Simulation summary

N at the Σ5 (310)[001] symmetric tilt grain boundary in fcc Rh, most stable interstitial site, one solute atom per 0.91 nm² by r2SCAN meta-GGA (remark: this method missed its lab check) => impurity segregation energy, bulk Rh interstitial site as zero (negative = exothermic segregation) -1.34 eV